Formula; Symmetry; Theory; Result
Li2C2N8·2H2O; P-1; r2SCAN and r2SCAN+rVV10; εs 4
Ru₂AsP₃; Pm; r²SCAN; heat of formation -0.6 eV per atom
InScAg₂S₄; I-4; r²SCAN; "high-frequency dielectric constant ε∞ 6.01; ionic dielectric constant 3.11; index of refraction (n) 2.45; optical anisotropy Δn 0.009; reflectance in the transparent region below the gap 0.177; high-frequency polarizability α∞ 29.1 Å³ per formula unit"
UMnBa₂O₆; Fm-3m; r2SCAN+U; magnetic moment 0.5 μB per atom